DFT results

With vdW-DF2, we obtain for neutral Ca on the Y site in CaSSeY (space group R3m, rhombohedral) (28-atom cell, from the pure elements) (remark: doubtful: it includes the strain energy of another functional's geometry) an E_f of -0.7 eV.
Calculations on a neutral interstitial H atom in indium chromium gallium fluoride (InCrGaF6) (space group C2, monoclinic) (27-atom cell, from the pure elements) with DFT-PBEsol yield an E_f of 0.2 eV.